[DFT-r2SCAN] YRu2BC (Cmcm): absorption cross section per unit volume of a small sphere in water from 400 to 700 nm = 14 μm²/μm³, absorption cross section per unit volume of a small sphere in water from 700 to 1350 nm = 5.2 μm²/μm³
[DFT-r2SCAN] HfNiSi2 (Immm, #71): absorption cross section per unit volume of a small sphere in water from 400 to 700 nm = 13 μm²/μm³, absorption cross section per unit volume of a small sphere in water from 700 to 1350 nm = 5.4 μm²/μm³
[DFT-r2SCAN] Ta5Pt3 (Cmmm, #65): absorption cross section per unit volume of a small sphere in water from 400 to 700 nm = 15 μm²/μm³, absorption cross section per unit volume of a small sphere in water from 700 to 1350 nm = 3.5 μm²/μm³
[DFT-r2SCAN] YAuZn4 (P-6m2, #187): absorption cross section per unit volume of a small sphere in water from 400 to 700 nm = 15 μm²/μm³, absorption cross section per unit volume of a small sphere in water from 700 to 1350 nm = 6.4 μm²/μm³
[DFT-r2SCAN] HfNi6Ga (P4/mmm, #123): absorption cross section per unit volume of a small sphere in water from 400 to 700 nm = 14 μm²/μm³, absorption cross section per unit volume of a small sphere in water from 700 to 1350 nm = 2.7 μm²/μm³
[DFT-r2SCAN] YScPd2Ga2 (P-3m1, #164): absorption cross section per unit volume of a small sphere in water from 400 to 700 nm = 23 μm²/μm³, absorption cross section per unit volume of a small sphere in water from 700 to 1350 nm = 6.8 μm²/μm³
[DFT-r2SCAN] V4W2Al3 (P-1, #2): absorption cross section per unit volume of a small sphere in water from 400 to 700 nm = 11 μm²/μm³, absorption cross section per unit volume of a small sphere in water from 700 to 1350 nm = 4.5 μm²/μm³
[DFT-r2SCAN] YGeSi (Cmcm, #63): absorption cross section per unit volume of a small sphere in water from 400 to 700 nm = 17 μm²/μm³, absorption cross section per unit volume of a small sphere in water from 700 to 1350 nm = 6.1 μm²/μm³
[DFT-r2SCAN] ScPd5Au6 (Immm): absorption cross section per unit volume of a small sphere in water from 400 to 700 nm = 16 μm²/μm³, absorption cross section per unit volume of a small sphere in water from 700 to 1350 nm = 5.6 μm²/μm³
[r2SCAN+rVV10] AuSn4As3 (R3m): absorption cross section per unit volume of a small sphere in water from 400 to 700 nm = 12 μm²/μm³, absorption cross section per unit volume of a small sphere in water from 700 to 1350 nm = 6.1 μm²/μm³
[DFT-r2SCAN] Hf6RhTe2 (P-62m, #189): absorption cross section per unit volume of a small sphere in water from 400 to 700 nm = 13 μm²/μm³, absorption cross section per unit volume of a small sphere in water from 700 to 1350 nm = 3.9 μm²/μm³
[r2SCAN+rVV10] Y8SiTe4Se3 (R-3m): absorption cross section per unit volume of a small sphere in water from 400 to 700 nm = 21 μm²/μm³, absorption cross section per unit volume of a small sphere in water from 700 to 1350 nm = 14 μm²/μm³